r2SCAN-D4//ωB97X-D3(BJ) gives the gas-phase dissociation SnCl3(NEtMe) → SnCl3 + NEtMe (remark: not checked against measurements) a bond dissociation energy D_0 of 2.19 eV. r2SCAN gives an O atom (neighbours Ga at 1.89 Å (which has 4 O), Zn at 1.90 Å (4 O), In at 2.17 Å (4 O), In at 2.36 Å (6 O); 2.44 Å from the defect) at interstitial H (charge -1; as H on metal; nearest metals Zn at 1.9 Å, In at 2.0 Å, In at 2.2 Å, Zn at 3.2 Å and Ga at 3.3 Å) in a-In–Ga–Zn–O with cation ratio In:Ga:Zn = 5:1:6 (remark: not checked against measurements; a learned potential made the glass; usually not the lowest form at this charge; without the cell's charged background, about 0.2 eV higher per unit of positive charge; with the core hole its sign may differ) an initial-state O 1s core-level binding energy shift relative to the O average in the defect-free film of 0.55 eV and an O 1s binding energy shift in the initial-state approximation, relative to the same atom without the defect of -0.46 eV. r2SCAN on HSE06 geometries gives the N_O–N_O center in InGaZnO₄ (indium gallium zinc oxide) in No. 10 (Ga and Zn ordered in rows, charge +3, spin 1/2, on the O site with 2 Ga and 2 Zn at a mean 1.99 Å and the O site with 1 Ga and 3 In at a mean 2.15 Å, about Cs symmetry, nucleus: In with 6 O at 2.10 to 2.40 Å and 1 N at 2.35 Å, 2.35 Å from the atom with the most spin) a ¹¹⁵In nuclear quadrupole coupling constant of 152 MHz and a N↑ − N↓ in the atom's Voronoi cell of 0.023 electrons. r2SCAN+rVV10 predicts that antipolar orthorhombic (Pbca) HfO2 with La on 6.25% of the cation sites, Gd on 6.25% of the cation sites and compensating vacancies on 3.12% of the O sites (stress-free, one quasi-random Hf28La2Gd2O62 cell) (remark: not checked against measurements) has an energy relative to the polar orthorhombic Pca2_1 phase of -5.0 meV per formula unit. B3LYP-D4/C-PCM gives the reaction in which H₂O₂ oxidizes the Si-Si bond of the silicon model cluster Si(SiH₃)₃-SiH₃ in water (3 further explicit waters, etchant at 1 mol/L, multistep oxidation) (remark: this method missed its lab check) a free-energy increase ΔG at 25 °C between the two states identified by ωB97M-V as setting the barrier of 130.5 kJ mol⁻¹. RPBE-D3//r2SCAN+rVV10 predicts that MgCp2 adsorbed on Si0.5Ge0.5(100)-(2×1), with one H on each dimer atom (coverage 0.82 per nm², intact) (remark: not checked against measurements; one random arrangement of the alloy) has a binding energy to the surface (negative if bound) of -0.48 eV. HSE06 gives an O vacancy in a stack of amorphous HfO2 between TaN(001) electrodes with 4.8 more O per nm² (2.0 Å from the electrode's outer plane at interface 1, at a site bonded to 2 Hf + 1 Ta, 8.0×10¹³ per cm²) (remark: one site in one model; includes another atom's leaving its site; only metastable here) a change in the electrode's Bader electron count caused by the defect of 1.19. RPBE//rev-vdW-DF2 gives SiF₂ on Ni/Si-terminated NiSi(111) (remark: the same calculation in rev-vdW-DF2 missed its lab check on binding energies; some starts fell apart, so it may be short-lived) a harmonic free energy of adsorption at 10 Pa and 200 °C of -0.42 eV, a harmonic free energy of adsorption at 10 Pa and 300 °C of -0.17 eV and a harmonic free energy of adsorption at 10 Pa and 400 °C of 0.09 eV. r2SCAN+rVV10 predicts that hydroxylated wurtzite ZnO(0001) (5.6 bridging OH/nm²) following adsorption of 7.4 HCl/nm² (1.08 nm² cell) (remark: a rebuilt layer, which a real surface needn't reach; the polar slab has an unscreened field) has a mean net atomic charge (Bader) before modification, surface Zn that gains 1 added Cl neighbours of 1.30 e, a mean QTAIM (Bader) atomic charge of surface Zn in the modified surface, 1 added Cl attached of 1.32 e, a mean Zn–O back-bond length before modification, for back bonds that stay intact, surface Zn bonded to 1 of the added Cl of 2.018 Å and a mean bond distance from surface Zn carrying 1 added Cl to its back-bonded O neighbors, intact bonds, after modification of 2.052 Å. detailed balance with unit sticking on rev-vdW-DF2 gives N(CH3)3 adsorbed on Cu(111) (remark: this method missed its lab check on binding energies) a log10(k_des/s⁻¹) at 200 °C of 8.6, a log10(k_des/s⁻¹) at 300 °C of 9.9 and a log10(k_des/s⁻¹) at 400 °C of 10.8. r2SCAN+rVV10 predicts that the reaction OH* + AcOH → OAc* + H2O (AcOH = acetic acid) on amorphous TiO2 with 4.1 OH per nm² (1.46 nm² cell) (remark: one patch of a glass that a learned potential made) has a H–O separation at the saddle point for the bond that forms of 1.12 Å, a Ti–O separation at the saddle point for the bond that forms of 3.07 Å, a dTS(O–H) of the bond cleaved in the reaction of 1.32 Å, a dTS(Ti–O) of the bond cleaved in the reaction of 2.03 Å, a minimum possible magnitude of the transition state's imaginary frequency of 153 cm⁻¹ and a zero-point vibrational energy (ZPVE) correction to the transition-state energy vs separated reactants of -0.01 eV. HSE06-D3//r2SCAN+rVV10 predicts that N2 adsorbed on AlN(0001), with NH2 on three in four of the top Al atoms and NH3 on the rest (coverage 1.00 per nm², intact) (remark: not checked against measurements; the slab has an unscreened polarization field) has a binding energy to the surface (negative if bound) of -0.11 eV.